First-principles data

With ADP (force field), we obtain for α-zirconium (space group P6_3/mmc, #194) ((0001) plane strained biaxially by -1.2%) an E_strained − E_unstrained of 4.543 meV atom⁻¹ and a mean biaxial stress (tension positive) of -2.623 GPa. With DFT (PBEsol), we obtain for a two-dimensional (2D) nanosheet of SbAlSe2Te (at the lattice parameters of SbGaSe2Te) a computed VBM–CBM gap of 0.0 eV. Calculations on InBNSb (space group P3m1) (+1.5% biaxial strain in the (11-20) plane, other dimensions held) with DFT (PBE) yield a total DOS at the Fermi energy of 0.192 states/eV per atom, an E_strained − E_unstrained of 5.221 meV atom⁻¹ and a mean biaxial stress (tension positive) of 2.909 GPa. With SevenNet-l3i5 (machine-learned potential), we obtain for CsCl-type AuMn ((111) plane strained biaxially by -1.5%) a volume of 17 A^3/atom. Calculations on CsCl-type titanium aluminide with DFT (PBE) yield a density of states within about 0.2 eV of the Fermi energy of 1.194 states/eV per atom, a mean magnitude of the group velocity on the Fermi surface of 2.702 10⁵ m/s and an energy relative to the CuPt-type phase of -75.96 meV atom⁻¹. With DFT (PBE), we obtain for monoclinic SnIn4Mn11 (space group P2/m, #10) a formation energy per atom of 0.3 eV/atom. Calculations on orthorhombic MoW2TaS8 (space group Pmm2, #25) (uniaxial [100] strain of -2%) with r2SCAN+rVV10 yield a longest W–neighbour distance in the first coordination sphere of 2.424 Å and a mean transverse strain ε_trans of 0.368 %. With SevenNet-0 (machine-learned potential), we obtain for trigonal Mg3O2Te (space group P-3m1, #164) (remark: doubtful: it relaxed to a cell whose proportions differ from the given one's by over 8%) a K_0 of 91 GPa. Calculations on hexagonal MoTiN2 (space group P6_3/mmc, #194) ((0001) plane strained biaxially by -1%) with PET-OMat-S (machine-learned potential) yield a volume of 10 A^3/atom. Measurements on unstrained GeO2 (rutile structure, P42/mnm) find a bulk modulus of 257.6 GPa (298 K, adiabatic). With DFT (PBEsol), we obtain for GeO2 (space group Pa-3) (on the lattice of RuO2) a K_0 of 182 GPa. With HSE06@PBE, we obtain for orthorhombic HfGe3O8 (space group Cmmm, #65) (-3.6% (001) biaxial strain, out-of-plane dimension fixed) a computed VBM–CBM gap of 4.6 eV. Experimentally, LiH (Fm-3m) has a longitudinal speed of sound of 10.05 km/s (polycrystal, 298 K, 7Li isotope, ultrasound), a transverse speed of sound of 7.18 km/s (polycrystal, 298 K, 6Li isotope, ultrasound) and a Debye temperature of 953 K (0 to 300 K, calorimetric, 7LiH, average over temperature range). With PET-MAD-S 1.6 (machine-learned potential), we obtain for rock salt lithium hydride a polycrystalline longitudinal elastic wave velocity v_l of 10.62 km/s, a shear sound speed (polycrystalline) of 7.144 km/s and a Debye temperature from elastic constants of 1161 K.